Calculations on InAl2P3 (space group I-4m2, No. 119) (uniaxial strain ∥ [001]: +2%) with r2SCAN meta-GGA yield a ⟨ε⊥⟩ of -0.651 %.
With r2SCAN meta-GGA, we obtain for CuAu5 (space group Cmmm, No. 65) a density of 17.46 g/cc, an average nearest-neighbor distance of 2.799 Å, an a of 4.001 Å, a length of lattice vector b of 12.10 Å, a c lattice constant of 4.119 Å and an average of the 12 shortest interatomic distances from the Cu site of 2.837 Å.
Calculations on YScSe2 (space group R3m) with HSE06 hybrid DFT yield a calculated energy gap of 0.00 eV.
Calculations on Co2IrAl3 (space group P4/mmm, No. 123) with HSE06 hybrid DFT yield an E_f of -0.73 eV atom⁻¹.
With r2SCAN meta-GGA, we obtain for Sr2Ag3In (space group Cm) an average DOS within approximately ±0.4 eV of the Fermi level of 0.522 states/eV per atom.
Calculations on MgHgO2 (space group R-3m) with r2SCAN meta-GGA yield a static dielectric constant ε0 of 8.2.
With optB88-vdW, we obtain for ZrZnAl2 (space group P4/mmm, No. 123) (fixed ZrAuAl2 cell) a frequency of the lowest Γ-point optical mode (negative values denote imaginary frequencies) of 124.4 cm^-1.
With PET-OMat-S (machine-learned potential), we obtain for Cu3TaSeS2Te (space group Cm, No. 8) a GH of 23.40 GPa, a Hill-averaged Young's modulus of 57.76 GPa, a highest zone-center phonon frequency of the computed cell of 394.0 cm^-1, a mixing enthalpy with respect to R3m Cu3TaS3Te and R3m Cu3TaSe3Te of -0.364 meV/atom, a Voigt-Reuss-Hill Poisson ratio ν_VRH of 0.234 and a polycrystalline longitudinal sound velocity of 3.408 km s⁻¹.